Simulation summary

Q: What does GGA-PBEsol give for WMo3 (Immm) (on the lattice of TiMo3)?
A: The lowest q = 0 optical phonon frequency ν_opt (minus sign if imaginary) is 139.9 cm-1, the electron-phonon coupling parameter is 0.378 and the electron mean free path at 300 K is 13.97 nm.